An O atom (bonded to 1 Ga and 2 Zn; 1.70 Å from the defect) at an O vacancy holding two H (charge +2; as one H on metal and a hydroxyl; the missing O was bonded to 2 In and 1 Zn; nearest metals In at 2.1 Å, In at 2.1 Å, Zn at 2.6 Å, Zn at 3.6 Å and Zn at 3.6 Å) in low-density a-InGaZnO4 (ρ = 5.53 g/cm³) was studied in LAK on r2SCAN geometries (remark: such values missed their lab check; a learned potential made the glass), where its electric quadrupole coupling constant C_Q of the O-17 nucleus equals 3.14 MHz.